rev-vdW-DF2 run on NH2NH adsorbed on Ru(0001) precovered with 5.9 C2H5 per nm², 1.02 nm² cell finished: shortest bond from adsorbate N to surface Ru = 2.11 Å, N-H bond length within the adsorbate = 1.03 Å, N-N bond length within the adsorbate = 1.44 Å